Q: What does DFT-r2SCAN give for a suspended (112)-oriented film, 0.68 nm in thickness, of niobium arsenide (I41md) (6 atomic layers, unlike faces with the top one Nb-terminated, with 3.2 N atoms/nm² adsorbed in an ordered layer on the top face, 300 K, current along [11-1]) (remark: not checked against measurements; magnetic here, unlike the bulk, perhaps spuriously; functionals differ widely on its moments; very sensitive to the Fermi level; for the clean film: gapped, so only thermal carriers conduct and the value is very unsure)?
A: The ballistic conductance normalized to the clean-film value in the same crystallographic direction is 2.08.

Task: estimate the DFT-r2SCAN result for a free-standing 1.14 nm thick (001) film of TaP (I41md) (8 atomic layers, unlike faces with the top one Ta-terminated, with 9 O atoms/nm² adsorbed in an ordered layer on the top face, 300 K, current along the less conductive in-plane <100> axis) (remark: not checked against measurements; for the clean film: magnetic here, unlike the bulk, perhaps spuriously; for the clean film: functionals differ widely on its moments).
Answer: ballistic conductance normalized to the clean-film value in the same crystallographic direction 1.08

Task: estimate the DFT-r2SCAN result for a suspended (111)-oriented film, 0.87 nm in thickness, of titanium disilicide (Fddd) (with a the shortest axis and c the longest, 14 atomic layers, both faces Si-terminated and cut 0.28 Å above the next Si layer, with 4.4 N atoms/nm² adsorbed in an ordered layer on the top face, 300 K, current along [1-10]) (remark: not checked against measurements; for the clean film: partly reconstructed from the ideal cut).
Answer: ballistic conductance normalized to the clean-film value in the same crystallographic direction 0.932

Q: What does RPBE on rescaled r2SCAN geometries give for a suspended (100)-oriented film, 1.75 nm in thickness, of cobalt monosilicide (P213) (32 atomic layers, both faces Co/Si-terminated and cut 0.87 Å above the next Co/Si layer, with 5.2 O atoms/nm² adsorbed in an ordered layer on the top face, 300 K, current along the less conductive in-plane <100> axis) (remark: not checked against measurements; for the clean film: functionals differ widely on its moments)?
A: The ballistic conductance normalized to the clean-film value in the same crystallographic direction is 0.970.

Q: What does PBEsol on rescaled r2SCAN geometries give for a suspended (0001)-oriented film, 1.3 nm in thickness, of tantalum nitride (P-6m2) (9 atomic layers, both faces Ta-terminated, with 6.7 O atoms/nm² adsorbed in an ordered layer on the top face, 300 K, current along [1-100]) (remark: not checked against measurements; a slightly lower magnetic state may exist; for the clean film: functionals differ widely on its moments)?
A: The ballistic conductance normalized to the clean-film value in the same crystallographic direction is 0.893.